Simulation summary

According to PBEsol, a (010)-oriented surface of NiCu2Al2 in #8 (thickness t = 5.3 Å) has a work function of 4.47 eV. According to PBEsol, a thin film exposing the (110) face of LaCoPdP2 (approximately 8 Å in thickness, {100}-oriented in the parent tetragonal frame, nickel in place of the outermost cobalt) has a work function of 4.03 eV. At the HSE06 level, a (11-20)-oriented surface of Sc4Ru2ZnGa in #166 (thickness t = 4.6 Å) shows a work function of 3.21 eV. According to HSE03, the (110) surface of CoNiSi in Pnma (4.4 Å film) (remark: doubtful) has a work function of 4.74 eV. According to MS-PBEl, the (001) surface of Mg2Pd2Ga3 in C2/m (18.6 Å film) has a work function of 4.06 eV. According to HSE06, a (11-20)-oriented surface of Hf3N in #182 (thickness t = 11.0 Å) has a work function of 3.35 eV. At the HSE12s level, a thin film exposing the (100) face of TiAu (~14 Å thick) (remark: doubtful) shows a work function of 4.28 eV. At the LDA level, a thin film exposing the (0001) face of Mn2Ga2Si (with a thickness of about 10 Å, orientation given in the ordered crystal's own axes) shows a work function of 4.65 eV.